DFT results

| crystal | symmetry | method | result |
|---|---|---|---|
| Rb3Y2NpSe6 | C2/m | r²SCAN+rVV10 | main component Vzz of the EFG tensor at Y 1.26 ×10²¹ V/m²; ηQ(Y) 0.09 |
| monoclinic GdAg₂O₄ | C2/c, No. 15 | r²SCAN | main component Vzz of the EFG tensor at Gd 2.37 ×10²¹ V/m²; ηQ(Gd) 0.05; magnitude of the Gd quadrupole coupling constant 72.9 MHz; position of the highest-frequency peak in the gadolinium NQR spectrum 36.5 MHz |
| hexagonal Zr₃C₂S | P6₃/mmc, No. 194 | r²SCAN | main component Vzz of the EFG tensor at C 0.68 ×10²¹ V/m²; ηQ(C) 0.00; main component Vzz of the EFG tensor at S 2.61 ×10²¹ V/m²; ηQ(S) 0.00; magnitude of the S quadrupole coupling constant 4.38 MHz; position of the highest-frequency peak in the sulfur NQR spectrum 2.19 MHz |
| UIrSi | Pnma | r²SCAN | main component Vzz of the EFG tensor at Si 2.37 ×10²¹ V/m²; ηQ(Si) 0.09 |
| tetragonal K₅CoO₂Te | P4/mmm, No. 123 | r²SCAN+rVV10 | main component Vzz of the EFG tensor at Co 4.25 ×10²¹ V/m²; ηQ(Co) 0.00; magnitude of the Co quadrupole coupling constant 43.2 MHz; position of the highest-frequency peak in the cobalt NQR spectrum 9.26 MHz; main component Vzz of the EFG tensor at O 0.61 ×10²¹ V/m²; ηQ(O) 0.00 |
| cubic K₂Sn₂S₃ | I2₁3, No. 199 | r²SCAN+rVV10 | main component Vzz of the EFG tensor at S 13.0 ×10²¹ V/m²; ηQ(S) 0.19; magnitude of the S quadrupole coupling constant 21.9 MHz; position of the highest-frequency peak in the sulfur NQR spectrum 11.0 MHz |
| Ti3CrCo2 | P4/mmm | r²SCAN | main component Vzz of the EFG tensor at Cr 3.49 ×10²¹ V/m²; ηQ(Cr) 0.00; magnitude of the Cr quadrupole coupling constant 12.6 MHz; position of the highest-frequency peak in the chromium NQR spectrum 6.32 MHz; main component Vzz of the EFG tensor at Co -1.58 ×10²¹ V/m²; ηQ(Co) 0.00 |
| orthorhombic La₂MnC₄ | Ibam, No. 72 | r²SCAN | main component Vzz of the EFG tensor at La 5.67 ×10²¹ V/m²; ηQ(La) 0.62; magnitude of the La quadrupole coupling constant 28.3 MHz; position of the highest-frequency peak in the lanthanum NQR spectrum 5.81 MHz; main component Vzz of the EFG tensor at Mn 4.49 ×10²¹ V/m²; ηQ(Mn) 0.32 |
| orthorhombic LaRhCu | Imma, No. 74 | r²SCAN | main component Vzz of the EFG tensor at Cu -4.83 ×10²¹ V/m²; ηQ(Cu) 0.75; magnitude of the Cu quadrupole coupling constant 25.7 MHz; position of the highest-frequency peak in the copper NQR spectrum 14.0 MHz |
| hexagonal ordered Sr₀.₅Ca₀.₅Pt₄B | P6/mmm, No. 191 | r²SCAN | main component Vzz of the EFG tensor at Sr 8.51 ×10²¹ V/m²; ηQ(Sr) 0.00; magnitude of the Sr quadrupole coupling constant 62.7 MHz; position of the highest-frequency peak in the strontium NQR spectrum 10.5 MHz; main component Vzz of the EFG tensor at Ca 2.22 ×10²¹ V/m²; ηQ(Ca) 0.00 |
| tetragonal ScHfInAl | P4mm, No. 99 | r²SCAN | main component Vzz of the EFG tensor at Al -2.78 ×10²¹ V/m²; ηQ(Al) 0.00; magnitude of the Al quadrupole coupling constant 9.87 MHz; position of the highest-frequency peak in the aluminum NQR spectrum 2.96 MHz |
| tetragonal Nb₂Cu | P4/nmm, No. 129 | r²SCAN | main component Vzz of the EFG tensor at Cu 1.20 ×10²¹ V/m²; ηQ(Cu) 0.00; magnitude of the Cu quadrupole coupling constant 6.38 MHz; position of the highest-frequency peak in the copper NQR spectrum 3.19 MHz |
| monoclinic Ca₆Mg₃Ag | P2₁/m, No. 11 | r²SCAN | main component Vzz of the EFG tensor at Ag -3.48 ×10²¹ V/m²; ηQ(Ag) 0.22 |
| trigonal LiInThCl₆ | P3̄1c, No. 163 | r²SCAN+rVV10 | main component Vzz of the EFG tensor at Li -0.018 ×10²¹ V/m²; ηQ(Li) 0.00; magnitude of the Li quadrupole coupling constant 0.017 MHz; position of the highest-frequency peak in the lithium NQR spectrum 0.009 MHz; main component Vzz of the EFG tensor at In -0.50 ×10²¹ V/m²; ηQ(In) 0.00 |
| orthorhombic Pd₅Zn₂P | Pbam, No. 55 | r²SCAN | main component Vzz of the EFG tensor at Zn 3.39 ×10²¹ V/m²; ηQ(Zn) 0.26; magnitude of the Zn quadrupole coupling constant 9.99 MHz; position of the highest-frequency peak in the zinc NQR spectrum 2.96 MHz; main component Vzz of the EFG tensor at P 4.26 ×10²¹ V/m²; ηQ(P) 0.42 |
| cubic Fr₂YCuBr₆ | Fm3̄m, No. 225 | r²SCAN+rVV10 | main component Vzz of the EFG tensor at Fr 0.00 ×10²¹ V/m²; main component Vzz of the EFG tensor at Y 0.00 ×10²¹ V/m²; main component Vzz of the EFG tensor at Cu 0.00 ×10²¹ V/m²; main component Vzz of the EFG tensor at Br 15.4 ×10²¹ V/m²; ηQ(Br) 0.00; magnitude of the Br quadrupole coupling constant 115 MHz |